First-principles data

Compound  Symmetry  System  Functional  Remark  Result
the reaction CH3OH* → CH3* + OH* on Rh(111) precovered with 1.9 (EtCp) per nm²  -  1.57 nm² cell  RPBE//rev-vdW-DF2  not checked against measurements  reaction energy with each species adsorbed separately 0.30 eV
zero-bias (short-circuit) FE-ZrO2(001) (Pca2_1) capacitor with two NiO2-terminated LaNiO3(001) contacts  -  8 cation planes thick, cubic perovskite LaNiO3 strained to fit the film, abrupt single-domain model, polarization counted from cubic fluorite  PBEsol on r2SCAN+rVV10 geometries  not checked against measurements; the electrode is strained by up to 5.7%; an electrode reconstructed; sensitive to spin; carriers spilled into the film in r2SCAN+rVV10, so barriers and fields reflect a pinned band edge, not the interface  E_z in the film (+z along the out-of-plane polarization) 0.1 MV/cm
ZrN(100), initially unterminated, after 9.5 N/nm² were exchanged for 2 O each  -  0.84 nm² cell  r2SCAN+rVV10  a rebuilt layer, which a real surface needn't reach; from a provisional projection; the slab may be too thin  pre-modification mean ICOHP of the back bonds to N that survive, at surface Zr that becomes bonded to 1 added O -3.21 eV; final-state average ICOHP of the unbroken back bonds to N of surface Zr atoms having 1 added O neighbours -3.37 eV
BN  F-43m  Cr on B's site, net spin 3 μB at charge 0 and 4 μB at charge -1  DD-r2SCAN  -  (0/1-) defect level above the top of the valence band 4.71 eV; (0/1-) defect level below the bottom of the conduction band 1.96 eV
wet-etch step in which aqueous OH⁻ and N(CH3)4⁺ together break the Si-Ge bond of the SiGe model Si(GeH3)3-GeH3  -  3 further explicit waters, etchant at 1 mol/L, its parts already together, associative path  ωB97M-V/C-PCM//B3LYP-D4  this method missed its lab check; the change with temperature is unreliable; ωB97M-V's barriers for Ge and SiGe are far above those from measured etch rates  log10 of the pseudo-first-order Eyring rate constant per bond in s⁻¹ at 80 °C and 1 mol/L preassociated etchant 4.8
[La(C6H5O7)(OH)(H2O)5]- in aqueous media  -  square antiprismatic, singlet, ligand bound by 2 carboxyl O, protonated at alcohol O; ligand, in any protonation state: citrate  ωB97M-V/SMD//B3LYP-D4 with no outer waters  -  IAO charge on La 1.64 e; net IAO charge of the citrate ligand -2.37 e; mean IAO fragment charge per aquo ligand 0.07 e; IAO charge on the hydroxide ligand -0.61 e; IAO partial charge of the most positively charged hydrogen atom 0.425 e
zinc monoxide  -  pair made of Ag replacing Zn and Al replacing Zn (Ag_Zn–Al_Zn), in its lowest form at each charge  r²SCAN  not checked against measurements  relaxation volume in charge state +1 with the Fermi level at the valence band maximum 4.6 Å³; relaxation volume in charge state +1 with the Fermi level at the conduction band minimum 6.2 Å³; strain derivative of the defect formation energy, dE_f/dε, for biaxial tension in the (001) plane, q = +1, E_F at the VBM -100 meV/%; strain sensitivity of the defect formation energy under [100] uniaxial tensile stress, signed minimum over orientations (q = +1, Fermi level at VBM) -49 meV/%; max. dE_f/dε over orientations (uniaxial stress ∥ [100], tensile ε > 0, q = +1, E_F = E_VBM) -9 meV/%
α-Al2O3(0001) (hydroxylated, 15.3 μ-OH nm⁻²)  -  etch step *Al + *OH + HF(g) + HF(g) → *Al-F + HF(g) + H2O(g) (HF turning OH into H2O, with a second HF as the proton's relay), 1.37 nm² cell  rev-vdW-DF2//r2SCAN+rVV10  not checked against measurements; a surface atom is also pulled from its site  net reaction energy including product desorption, relative to the separated reactants 1.41 eV; reaction energy before product desorption, relative to the separated reactants -0.58 eV
cubic yttrium sesquioxide  -  pair made of Al replacing Y and N replacing O (Al_Y–N_O), in its lowest form at each charge  DD-r2SCAN  the supercell may bias an open shell's anisotropy; not checked against measurements  minimum dE_f/dε over defect orientations for biaxial tensile strain in the (001) plane, q = +2, E_F at the VBM -5 meV/%; upper bound over defect orientations of the formation energy change per unit tensile biaxial strain in the (001) plane, charge +2, Fermi level at VBM 83 meV/%; strain sensitivity of the defect formation energy under [110] uniaxial tensile stress, signed minimum over orientations (q = +2, Fermi level at VBM) -44 meV/%; max. dE_f/dε over orientations (uniaxial stress ∥ [110], tensile ε > 0, q = +2, E_F = E_VBM) 110 meV/%
gallium monophosphide  -  Hf replacing Ga (Hf_Ga), charge -1, spin 1, about C3v symmetry, nucleus: P with 3 Ga at 2.34 Å and 1 Hf at 2.49 Å, 2.49 Å from the atom with the most spin  r2SCAN on HSE06 geometries  the isotropic part lacks core polarization  isotropic ³¹P hyperfine coupling constant -34.5 MHz; dipolar ³¹P hyperfine coupling T (A∥ = A_iso + 2T) -0.63 MHz
α-titanium  -  Nb–vacancy pair (Nb_Ti–V_Ti), in the lowest form on its migration path  RPBE  a rival form or path lies close; the same calculation in PBEsol missed its lab check  Ω_rel -5.8 Å³
the reaction Si3H8* → SiH3SiHSiH3* + H* on Ni-terminated δ-Ni2Si(100) (axes b < a < c) precovered with 13.4 Si per nm²  -  1.05 nm² cell  harmonic transition-state theory on RPBE//rev-vdW-DF2  the surface itself rearranges  lg(k_rev/s⁻¹) at 300 °C, site-normalised, unit coverages -3.9
a single Pd adatom at a close-packed step of V(110)  -  -  transition-state theory on RPBE with PBEsol's prefactor  the same calculation in r2SCAN+rVV10 missed its lab check on barriers; the program warned about an electronic state  single-path rate of terrace migration by hopping at 25 °C 4.4e+06 s⁻¹; single-path rate of terrace migration by hopping at 100 °C 5.9e+07 s⁻¹; single-path rate of terrace migration by hopping at 250 °C 1.1e+09 s⁻¹; single-path rate of terrace migration by hopping at 400 °C 5.7e+09 s⁻¹
α-cristobalite SiO2(101) with 4.9 single silanols per nm²  -  band of the Si-O stretch of OH bonded to Si (mixed with the motion of the slab's own bonds; one mode per cell) at the reacting site before the step La-O-H* + Hf(NMe2)4 → La-O-Hf(NMe2)3* + HNMe2 (earlier: LaCp3 binds at O-H and loses Cp as CpH, then H2O replaces the grafted group's Cp with OH, releasing CpH (twice)), 1.6 nm² cell  r2SCAN+rVV10  not checked against measurements; other bonds also changed, which the equation doesn't show  absolute IR intensity A per cell (E-field perpendicular to the surface) 39 km/mol
polar orthorhombic (Pca21) HfO2 with La on 9.38% of the cation sites and V on 9.38% of the cation sites  -  stress-free, one quasi-random Hf26La3V3O64 cell, single domain, axis 1 the long one and 3 along the polarization as counted from fluorite  r2SCAN+rVV10  not checked against measurements; the polar phase is strongly distorted  elastic tensor component C44 67 GPa; elastic tensor component C55 34 GPa; elastic tensor component C66 71 GPa
wurtzite AlN  P63mc  Hg on Al's site, charge 0, spin 1/2, about C3v symmetry, nucleus: Hg with 4 N at 2.16 to 2.27 Å, part of the defect, 2.27 Å from the atom with the most spin  PBEsol on HSE06 geometries  -  spin density integrated over the atom's Voronoi cell 0.110 electrons
low-density non-crystalline InGaZnO4 (mass density 5.53 g/cm³)  -  O atom (neighbours Ga at 1.81 Å (which has 4 O), In at 2.09 Å (5 O), In at 2.15 Å (5 O), Zn at 2.37 Å (5 O)), defect-free, quenched sample 8, 1 eV broadening, energy scale calibrated to ZnO's measured peak  LAK with a full core hole on r2SCAN geometries  such values missed their lab check; a learned potential made the glass  O K-edge XANES onset energy at σ = 0.25 Mb 532.23 eV; O K-edge XAS centroid (528–548 eV) 538.72 eV; E_peak (O K-edge XAS, peak 1 of 2) 533.6 eV; O K-edge absorption peak energy (2nd of 2 peaks) 535.9 eV
calcium difluoride  Fm-3m  pair made of a F interstitial and a F interstitial (F_i–F_i), in its lowest form at each charge  r²SCAN  not checked against measurements  relaxation volume of the defect with charge 0 14.9 Å³
Ni(CH2CHCH2)Cp adsorbed on Ni/Si-terminated NiSi(010) (axes b < a < c)  -  -  optB88-vdW//rev-vdW-DF2  the same calculation in rev-vdW-DF2 missed its lab check  formation energy w.r.t. Ni(CH2CHCH2)(C5H5)(g) -2.57 eV
a-In–Ga–Zn–O with cation ratio In:Ga:Zn = 1:4:1  -  O atom (bonded to 1 In, 1 Ga and 1 Zn; 3.58 Å from the defect) (the lower in coupling of 2 such) at an O vacancy (charge +2; the missing O was bonded to 2 Ga and 1 Zn; nearest metals Zn at 2.0 Å, Ga at 2.3 Å, Ga at 2.6 Å, In at 3.0 Å and Ga at 3.7 Å)  r²SCAN  such values missed their lab check; a learned potential made the glass; includes a lasting rearrangement of the glass  oxygen-17 quadrupolar coupling C_Q 4.76 MHz; quadrupole asymmetry parameter η 0.41
uncovered In0.5Ga0.5As(110) substrate  -  recoil ejection of Ga from the surface, kick 50° from the outward normal at a random open azimuth to the Ga atom, which has 3 Ga-As bonds to the surface and lies 0.84 Å below the highest atom, 1.46 nm² cell at 0 K, one trajectory after a recoil of 11.49 eV  r2SCAN molecular dynamics  -  change in potential energy ΔU at t = 14.27 fs 1.05 eV; change in potential energy ΔU at t = 29.9 fs 2.37 eV; change in potential energy ΔU at t = 44.45 fs 2.82 eV; change in potential energy ΔU at t = 61.23 fs 3.17 eV; change in potential energy ΔU at t = 80.24 fs 3.37 eV; change in potential energy ΔU at t = 97.58 fs 3.46 eV
amorphous InZnO_x (In/Zn = 5/1)  -  O atom (bonded to 4 In; 3.06 Å from the defect) at an O vacancy (charge +2; the missing O was bonded to 3 In; nearest metals In at 2.3 Å, In at 2.4 Å, In at 2.4 Å, In at 3.2 Å and In at 3.5 Å)  LAK on r2SCAN geometries  such values missed their lab check; a learned potential made the glass  oxygen-17 quadrupolar coupling C_Q -1.07 MHz
hydroxylated m-ZrO2(-111) at a bridging OH coverage of 4.5 nm⁻²  -  O atom (bonded to C, and to Zr of the surface) of intact adsorbed dicobalt hexacarbonyl tert-butylacetylene, coverage 0.75 per nm²  r2SCAN ΔSCF on r2SCAN+rVV10 geometries  its lab check passed, but had no case like this; at best metastable, as a reacted form is lower; less sure, as electrons probably drifted into a level that the hole pulls down  BE(O 1s) relative to E_vac of the surface prior to adsorption (single-line experimental calibration) 538.80 eV; O 1s BE shift from the substrate signal 4.14 eV; O 1s core-level shift from the substrate line (final-state part only) 0.78 eV
m-ZrO2(010) with TiN(001) top and bottom electrodes and 5.5 additional O atoms per nm²  -  Y on Zr's site (2.9 Å into the monoclinic ZrO2(010) from the electrode's outer plane; nearest its centre are Y at 0.0 Å, O at 2.1 Å and O at 2.2 Å) in a stack  PBEsol on r2SCAN geometries  atoms' shifts narrowly missed their lab check; one small model of the interface  defect-induced O 1s core-level binding-energy shift without final-state effects, for an individual atom 3.6 Å from the defect centre -0.04 eV